Computed values

crystal, space group, case, method, result
monoclinic S₃SeSn₂, "C2/m, no. 12", "nanosheet, 1-layer-thick film", LDA, hole mass (harmonic mean over directions) 0.382 m_e
PdNiInSb, Pmn21, "(100) surface, 3.6 Å film", r²SCAN, surface energy 0.84 J/m²
MgCdCl2Br2, Cm, "sheet, 2 layers", RPBE+D3, calculated band gap 3.66 eV
zinc-blende AlP, "F4̄3m, no. 216", "(110) face, 9.7 Å thick", r²SCAN, ionization potential 5.99 eV
monoclinic Ge₃SSeTe, "Cm, no. 8", "P_{Se}, 1 of 4 replaced", PBE, lattice constant a 7.346 Å; lattice constant b 3.933 Å; lattice constant c 9.764 Å; mean distance from the doped site to its 3 nearest neighbours 2.520 Å; change in volume per atom -3.118 %
ScAl4InN6, C2/m, -, PET-MAD-S 1.6 (machine-learned potential), transverse speed of sound in a polycrystal 5.672 km/s; elastic Debye temperature 881.0 K
orthorhombic CoNi₂Si₆, "Immm, no. 71", "(001) face, 5.7 Å thick", PBEsol, density of states within about 0.2 eV of the Fermi level 0.518 states/eV per atom
tetragonal N₅Ta₄, "I4/m, no. 87", "O_{N} (5-fold site), 1 of 20 replaced", r²SCAN, density of states within about 0.4 eV of the Fermi level 0.191 states/eV per atom
hexagonal B₃Re₇, "P6₃mc, no. 186", -, PBEsol, density of states within about 0.4 eV of the Fermi level 0.508 states/eV per atom
orthorhombic CoFeSeTe, "Pmm2, no. 25", -, rev-vdW-DF2, volume 19.6 Å³ per atom
Tl2O, R-3m, -, PBE+D3(BJ), mean electron mass 0.15 electron masses
cubic Cl₆KRbTi, "F4̄3m, no. 216", -, LDA, highest zone-centre vibration of the computed cell 342.0 cm⁻¹